ZnAlAsS (R3m) by r2SCAN+D3(BJ) -> directional harmonic mean hole mass ⟨1/mh*⟩⁻¹ 0.305 m_e
PbZnS2 (Pmn21) by r2SCAN+SOC -> directional harmonic mean hole mass ⟨1/mh*⟩⁻¹ 0.924 m_e
NaTlAg2Te2 (P-3m1) by TM -> directional harmonic mean hole mass ⟨1/mh*⟩⁻¹ 0.840 m_e
Be3Zn3S4Te2 (P3m1) by PBEsol -> directional harmonic mean hole mass ⟨1/mh*⟩⁻¹ 0.358 m_e, G_Hill 39.42 GPa, VRH Young's modulus 100.2 GPa, single-crystal elastic constant C11 128.2 GPa, single-crystal elastic constant C12 49.67 GPa
Sr4CdHgP2As2 (Pm) by r2SCAN -> directional harmonic mean hole mass ⟨1/mh*⟩⁻¹ 0.139 m_e
Cu2CdO4 (I41/amd) by r2SCAN (remark: doubtful) -> directional harmonic mean hole mass ⟨1/mh*⟩⁻¹ 1.813 m_e
TiRuAl2 (F-43m) by GLLB-SC -> directional harmonic mean hole mass ⟨1/mh*⟩⁻¹ 0.630 m_e
Ag2CdSiS4 (Pmn21) by PBEsol -> directional harmonic mean hole mass ⟨1/mh*⟩⁻¹ 0.847 m_e, G_Hill 17.98 GPa, VRH Young's modulus 49.46 GPa, Poisson's ratio (Hill) 0.375, isotropic aggregate VP 4.386 km/s, transverse elastic wave velocity in the polycrystal 1.961 km/s
SrAg2S2 (I4/mmm) by r2SCAN (remark: doubtful) -> directional harmonic mean hole mass ⟨1/mh*⟩⁻¹ 0.665 m_e
YSbS3 (P21/m) by PBEsol -> directional harmonic mean hole mass ⟨1/mh*⟩⁻¹ 0.611 m_e, G_Hill 31.95 GPa, VRH Young's modulus 82.26 GPa, Poisson's ratio (Hill) 0.287, isotropic aggregate VP 4.839 km/s, transverse elastic wave velocity in the polycrystal 2.644 km/s
BaV2As2O11 (R-3m) by r2SCAN+D3(BJ) (remark: doubtful) -> directional harmonic mean hole mass ⟨1/mh*⟩⁻¹ 1.574 m_e
In2Al5As7 (I-4m2) by r2SCAN -> directional harmonic mean hole mass ⟨1/mh*⟩⁻¹ 0.238 m_e